Calculations on holes in HfGe2F8 [C2/m] with r2SCAN + SOC yield a Seebeck coefficient at 300 K (doping 1e+18 per cm³) of 722 μV/K, a Seebeck coefficient at 300 K (doping 1e+19 per cm³) of 524 μV/K, a Seebeck coefficient at 300 K (doping 1e+20 per cm³) of 328 μV/K and a Seebeck coefficient at 300 K (doping 1e+21 per cm³) of 149 μV/K.

With r2SCAN + SOC, we obtain for holes in ZnGaAlTe2Se2 [P1] a Seebeck coefficient at 300 K (doping 1e+18 per cm³) of 451 μV/K, a Seebeck coefficient at 300 K (doping 1e+19 per cm³) of 261 μV/K, a Seebeck coefficient at 300 K (doping 1e+20 per cm³) of 112 μV/K and a Seebeck coefficient at 300 K (doping 1e+21 per cm³) of 52 μV/K.